First-principles data

1. 3R-CaSi2(11-20) slab (R-3m, No. 166), t_film = 5.7 Å: vdW-DF vacuum work function 3.45 eV
2. ordered Ge0.5Si0.5O2(100) slab (Pmn2_1, No. 31), t_film = 8.3 Å: HSE06@PBE IP 8.29 eV